Computed values

MnCoAlSi [F-43m]
functional: vdW-DF-C09
mean Fermi velocity: 3.082 10⁵ m/s
shear modulus (Hill average): 120.4 GPa
Young's modulus (Hill average): 304.4 GPa
elastic constant C11: 351.4 GPa
elastic constant C12: 147.8 GPa
elastic constant C44: 134.6 GPa

NiCoO2 [R-3m], on the lattice of PtCoO2
functional: r2SCAN meta-GGA
mean Fermi velocity: 1.437 10⁵ m/s
largest spin moment on one atom: 2.539 μB